formula	space group	system	method	remark	result
lead zirconate titanate 50/50	R3m, rhombohedral	Ru at the Ti position (Ru_Ti)	HSE06	-	shortest Ru–O separation, defect charge -4 1.88 Å; displacement of Ru from the lattice site in charge state -4 1.00 Å
monoclinic zirconium(IV) oxide	-	Ru at the Zr position (Ru_Zr)	DD-RSH-CAM	-	shortest Ru–O separation, defect charge -4 2.05 Å; displacement of Ru from the lattice site in charge state -4 0.54 Å
rutile SnO2	P42/mnm	interstitial Ru	r2SCAN	-	shortest Ru–O separation, defect charge +4 1.96 Å; shortest Ru–O separation, defect charge +3 2.03 Å; shortest Ru–O separation, defect charge +2 2.05 Å
yttrium aluminum garnet (Y₃Al₅O₁₂)	-	Ru at the Al position (Ru_Al), 16a site, CN = 6 (O), d_avg = 1.92 Å	DD-RSH-CAM	-	shortest Ru–O separation, defect charge 0 2.03 Å; displacement of Ru from the lattice site in charge state 0 0.00 Å; shortest Ru–O separation, defect charge -1 2.12 Å; displacement of Ru from the lattice site in charge state -1 0.00 Å
B-ditantalum pentoxide	-	Ru at the Ta position (Ru_Ta)	DD-RSH-CAM	-	shortest Ru–O separation, defect charge +3 1.70 Å; displacement of Ru from the lattice site in charge state +3 0.29 Å; shortest Ru–O separation, defect charge +1 1.86 Å; displacement of Ru from the lattice site in charge state +1 0.17 Å; shortest Ru–O separation, defect charge 0 1.78 Å; displacement of Ru from the lattice site in charge state 0 0.11 Å
HfO2	P42/nmc	interstitial Ru	HSE06	this charge state isn't settled	shortest Ru–O separation, defect charge +5 1.88 Å; shortest Ru–O separation, defect charge +3 1.98 Å; shortest Ru–O separation, defect charge +2 2.02 Å; shortest Ru–O separation, defect charge 0 2.02 Å; shortest Ru–O separation, defect charge -1 2.10 Å
ferroelectric LiNbO3	R3c	Ru on Li's site	DD-RSH-CAM	this charge state isn't settled	shortest Ru–O separation, defect charge +4 1.91 Å; displacement of Ru from the lattice site in charge state +4 0.21 Å; shortest Ru–O separation, defect charge +3 1.93 Å; displacement of Ru from the lattice site in charge state +3 0.24 Å; shortest Ru–O separation, defect charge +2 2.00 Å; displacement of Ru from the lattice site in charge state +2 0.27 Å
tetragonal BaTiO3	P4mm	interstitial Ru	r2SCAN	the perfect host is probably unstable at 0 K	shortest Ru–O separation, defect charge +4 1.91 Å; shortest Ru–O separation, defect charge +3 1.93 Å; shortest Ru–O separation, defect charge +2 2.02 Å; shortest Ru–O separation, defect charge +1 2.08 Å; shortest Ru–O separation, defect charge 0 2.08 Å
rutile GeO2	P42/mnm	interstitial Ru	r2SCAN	-	shortest Ru–O separation, defect charge +4 1.87 Å; shortest Ru–O separation, defect charge +3 1.95 Å; shortest Ru–O separation, defect charge +2 1.97 Å; shortest Ru–O separation, defect charge +1 1.97 Å